[DFT-r2SCAN] IrAl3 in P63/mmc, -3% biaxial strain in the (0001) plane: out-of-plane strain ε⊥ for the (0001) orientation = 0.930 %
[DFT-PBEsol] δ′-NbN, +2% biaxial strain parallel to (0001): out-of-plane strain ε⊥ for the (0001) orientation = -1.052 %
[DFT-PBEsol] α-quartz SiO2 in P3121, -1.2% biaxial strain in the (0001) plane: out-of-plane strain ε⊥ for the (0001) orientation = 0.238 %
[PBE+D3(BJ)] 2H-SnS2 in P-3m1, -0.8% biaxial strain in the (0001) plane (remark: doubtful): out-of-plane strain ε⊥ for the (0001) orientation = 0.531 %
[DFT-PBEsol] InAl2N3 in No. 156, -1.5% biaxial strain parallel to (0001): out-of-plane strain ε⊥ for the (0001) orientation = 0.702 %
[DFT-PBEsol] hexagonal close-packed Zn, -1.2% biaxial strain parallel to (0001): out-of-plane strain ε⊥ for the (0001) orientation = 0.650 %
[DFT-PBEsol] InAlPAs in P3m1, +2.4% biaxial strain in the (0001) plane: out-of-plane strain ε⊥ for the (0001) orientation = -1.179 %
[DFT-PBEsol] alpha-Ti, -3.6% biaxial strain parallel to (0001): out-of-plane strain ε⊥ for the (0001) orientation = 3.276 %
[DFT-PBEsol] Ti2AlN in P63/mmc, +2.4% biaxial strain in the (0001) plane: out-of-plane strain ε⊥ for the (0001) orientation = -1.441 %
[DFT-PBEsol] BaAlGeH in No. 156, -2% biaxial strain parallel to (0001): out-of-plane strain ε⊥ for the (0001) orientation = 1.684 %
[DFT-PBEsol] wurtzite ZnO, -2.4% biaxial strain parallel to (0001): out-of-plane strain ε⊥ for the (0001) orientation = 2.391 %
[DFT-r2SCAN] LaAuGe in No. 186, -0.75% biaxial strain parallel to (0001): out-of-plane strain ε⊥ for the (0001) orientation = 1.107 %